revPBE+D3 gives the (110) surface plane of CsCl-type cesium iodide (6.6-Å-thick slab) an ionization energy of 4.9 eV. When CsI (Pm-3m) is measured, the ionisation energy is 6.4 eV (photoemission threshold).
DFT (PBEsol) predicts that the (11-20) surface plane of In2CO (P3m1) (3.7-Å-thick slab) has an ionization energy of 5.2 eV.
DFT (PBEsol) predicts that a sheet of CrBr3 (R-3) (1 layer) has an ionization energy of 6.2 eV.
DFT-LDA predicts that the (11-20) surface plane of MgZnSe2 (P3m1) (4.1-Å-thick slab) has an ionization energy of 6.4 eV.
DFT (PBE) gives the (11-20) surface of CdZnS2 (R3m) (7.9 Å film) an ionization energy of 6.0 eV.
DFT (PBEsol) predicts that the (010) surface plane of α-lead fluoride (3.9-Å-thick slab) has an ionization energy of 6.8 eV.
rSCAN gives a nanosheet of AlNbN2Br2 (Pm) (1-layer slab) (remark: doubtful) an ionization energy of 5.8 eV.
HSE06 hybrid DFT gives a neutral In vacancy in a sheet of InGaS2 (36-atom cell) (remark: doubtful) an ionization energy of 6.6 eV.